First-principles data

Within r²SCAN+rVV10, K2PbS2 [P2_1/c] is found to have an electric field gradient V_zz at Pb of -23.1 ×10²¹ V/m² and an asymmetry parameter of the electric field gradient at Pb of 0.44.
Cu2MgS4Si [I-42m] was studied in r²SCAN, where its electric field gradient V_zz at Cu equals -0.83 ×10²¹ V/m², its asymmetry parameter of the electric field gradient at Cu equals 0.00, its absolute value of the nuclear quadrupole coupling constant of copper equals 4.40 MHz, its highest zero-field quadrupole resonance frequency of the Cu nuclei equals 2.20 MHz, its electric field gradient V_zz at Mg equals 1.36 ×10²¹ V/m² and its asymmetry parameter of the electric field gradient at Mg equals 0.00.
B2CrW [Amm2] was studied in r²SCAN, where its electric field gradient V_zz at W equals 10.8 ×10²¹ V/m², its asymmetry parameter of the electric field gradient at W equals 0.57, its electric field gradient V_zz at Cr equals 0.97 ×10²¹ V/m², its asymmetry parameter of the electric field gradient at Cr equals 0.96, its absolute value of the nuclear quadrupole coupling constant of chromium equals 3.53 MHz and its highest zero-field quadrupole resonance frequency of the Cr nuclei equals 2.01 MHz.
BPd3 [Pnma] was studied in r²SCAN, where its electric field gradient V_zz at B equals -0.42 ×10²¹ V/m², its asymmetry parameter of the electric field gradient at B equals 0.51, its absolute value of the nuclear quadrupole coupling constant of boron equals 0.408 MHz and its highest zero-field quadrupole resonance frequency of the B nuclei equals 0.212 MHz.
Within r²SCAN+rVV10, CsLiPbS2 [C2/m] is found to have an electric field gradient V_zz at Cs of -8.71 ×10²¹ V/m², an asymmetry parameter of the electric field gradient at Cs of 0.26, an absolute value of the nuclear quadrupole coupling constant of cesium of 0.722 MHz, a highest zero-field quadrupole resonance frequency of the Cs nuclei of 0.154 MHz, an electric field gradient V_zz at Li of -0.055 ×10²¹ V/m² and an asymmetry parameter of the electric field gradient at Li of 0.82.
Within r²SCAN+U, V2O3 [C2/c] is found to have an electric field gradient V_zz at V of -6.27 ×10²¹ V/m², an asymmetry parameter of the electric field gradient at V of 0.55, an absolute value of the nuclear quadrupole coupling constant of vanadium of 7.89 MHz and a highest zero-field quadrupole resonance frequency of the V nuclei of 1.64 MHz.
F5K2Tl [Pnma] was studied in r²SCAN, where its electric field gradient V_zz at K equals 1.41 ×10²¹ V/m², its asymmetry parameter of the electric field gradient at K equals 0.80, its absolute value of the nuclear quadrupole coupling constant of potassium equals 2.06 MHz, its highest zero-field quadrupole resonance frequency of the K nuclei equals 1.13 MHz, its electric field gradient V_zz at Tl equals -13.2 ×10²¹ V/m² and its asymmetry parameter of the electric field gradient at Tl equals 0.39.
Sc4Rh2Ga [R-3m] was studied in r²SCAN, where its electric field gradient V_zz at Rh equals 0.56 ×10²¹ V/m², its asymmetry parameter of the electric field gradient at Rh equals 0.00, its electric field gradient V_zz at Ga equals -1.30 ×10²¹ V/m², its asymmetry parameter of the electric field gradient at Ga equals 0.00, its absolute value of the nuclear quadrupole coupling constant of gallium equals 5.36 MHz and its highest zero-field quadrupole resonance frequency of the Ga nuclei equals 2.68 MHz.
Within r²SCAN, Sc4ZnGeC2 [P-6m2] is found to have an electric field gradient V_zz at Zn of -3.92 ×10²¹ V/m², an asymmetry parameter of the electric field gradient at Zn of 0.00, an absolute value of the nuclear quadrupole coupling constant of zinc of 11.6 MHz, a highest zero-field quadrupole resonance frequency of the Zn nuclei of 3.47 MHz, an electric field gradient V_zz at Ge of -25.9 ×10²¹ V/m² and an asymmetry parameter of the electric field gradient at Ge of 0.00.
CoIr4Ru4 [I4/mmm] was studied in r²SCAN, where its electric field gradient V_zz at Co equals -0.89 ×10²¹ V/m², its asymmetry parameter of the electric field gradient at Co equals 0.00, its absolute value of the nuclear quadrupole coupling constant of cobalt equals 9.03 MHz, its highest zero-field quadrupole resonance frequency of the Co nuclei equals 1.93 MHz, its electric field gradient V_zz at Ru equals 2.16 ×10²¹ V/m² and its asymmetry parameter of the electric field gradient at Ru equals 0.19.
AlC2Hf4O [P-6m2] was studied in r²SCAN, where its electric field gradient V_zz at O equals -0.41 ×10²¹ V/m², its asymmetry parameter of the electric field gradient at O equals 0.00, its absolute value of the nuclear quadrupole coupling constant of oxygen equals 0.256 MHz and its highest zero-field quadrupole resonance frequency of the O nuclei equals 0.077 MHz.
Within r²SCAN, MnNiRhGe [I-4m2] is found to have an electric field gradient V_zz at Mn of -1.92 ×10²¹ V/m², an asymmetry parameter of the electric field gradient at Mn of 0.00, an absolute value of the nuclear quadrupole coupling constant of manganese of 15.3 MHz, a highest zero-field quadrupole resonance frequency of the Mn nuclei of 4.59 MHz, an electric field gradient V_zz at Ni of -0.83 ×10²¹ V/m² and an asymmetry parameter of the electric field gradient at Ni of 0.00.
Within r²SCAN, Al4Ni15Pd [P4/mmm] is found to have an electric field gradient V_zz at Pd of -1.33 ×10²¹ V/m², an asymmetry parameter of the electric field gradient at Pd of 0.00, an absolute value of the nuclear quadrupole coupling constant of palladium of 21.2 MHz and a highest zero-field quadrupole resonance frequency of the Pd nuclei of 6.35 MHz.
CaCoCrP2 [I-4m2] was studied in r²SCAN, where its electric field gradient V_zz at P equals -3.81 ×10²¹ V/m² and its asymmetry parameter of the electric field gradient at P equals 0.58.
BaIn2La [P4/mmm] was studied in r²SCAN, where its electric field gradient V_zz at Ba equals -4.03 ×10²¹ V/m², its asymmetry parameter of the electric field gradient at Ba equals 0.00, its absolute value of the nuclear quadrupole coupling constant of barium equals 23.0 MHz, its highest zero-field quadrupole resonance frequency of the Ba nuclei equals 11.5 MHz, its electric field gradient V_zz at La equals 9.72 ×10²¹ V/m² and its asymmetry parameter of the electric field gradient at La equals 0.00.
Within r²SCAN+rVV10, Ag2BaSeSiTe3 [P1] is found to have an electric field gradient V_zz at Se of 24.4 ×10²¹ V/m² and an asymmetry parameter of the electric field gradient at Se of 0.69.
Within r²SCAN+rVV10, ordered Ba0.5Sr1.5PBr [Cm] is found to have an electric field gradient V_zz at Ba of 3.38 ×10²¹ V/m², an asymmetry parameter of the electric field gradient at Ba of 0.66, an absolute value of the nuclear quadrupole coupling constant of barium of 19.3 MHz and a highest zero-field quadrupole resonance frequency of the Ba nuclei of 10.3 MHz.
Within r²SCAN, La2RhCuAu [P21/m] is found to have an electric field gradient V_zz at Rh of -15.0 ×10²¹ V/m², an asymmetry parameter of the electric field gradient at Rh of 0.47, an electric field gradient V_zz at Cu of -3.09 ×10²¹ V/m², an asymmetry parameter of the electric field gradient at Cu of 0.39, an absolute value of the nuclear quadrupole coupling constant of copper of 16.4 MHz and a highest zero-field quadrupole resonance frequency of the Cu nuclei of 8.41 MHz.
Na2PaSnTe4 [P2/m] was studied in r²SCAN+rVV10, where its electric field gradient V_zz at Sn equals 2.63 ×10²¹ V/m² and its asymmetry parameter of the electric field gradient at Sn equals 0.04.
CaGe4Rh4Y [P4/mmm] was studied in r²SCAN, where its electric field gradient V_zz at Rh equals -1.33 ×10²¹ V/m² and its asymmetry parameter of the electric field gradient at Rh equals 0.34.
AuAsTeO6 [P-31c] was studied in r²SCAN, where its electric field gradient V_zz at O equals -12.7 ×10²¹ V/m², its asymmetry parameter of the electric field gradient at O equals 0.72, its absolute value of the nuclear quadrupole coupling constant of oxygen equals 7.89 MHz and its highest zero-field quadrupole resonance frequency of the O nuclei equals 2.19 MHz.
Within r²SCAN, Y2Pd3CuGe4 [P-4m2] is found to have an electric field gradient V_zz at Y of 3.64 ×10²¹ V/m², an asymmetry parameter of the electric field gradient at Y of 0.12 and an electric field gradient V_zz at Cu of -0.02 ×10²¹ V/m².
Ra2NiPoO6 [R-3m] was studied in r²SCAN+U, where its electric field gradient V_zz at Ni equals 0.73 ×10²¹ V/m², its asymmetry parameter of the electric field gradient at Ni equals 0.13, its absolute value of the nuclear quadrupole coupling constant of nickel equals 2.87 MHz and its highest zero-field quadrupole resonance frequency of the Ni nuclei equals 1.44 MHz.
Within r²SCAN, Ag3CuSr6 [P2_1/m] is found to have an electric field gradient V_zz at Cu of -2.19 ×10²¹ V/m², an asymmetry parameter of the electric field gradient at Cu of 0.65, an absolute value of the nuclear quadrupole coupling constant of copper of 11.6 MHz and a highest zero-field quadrupole resonance frequency of the Cu nuclei of 6.22 MHz.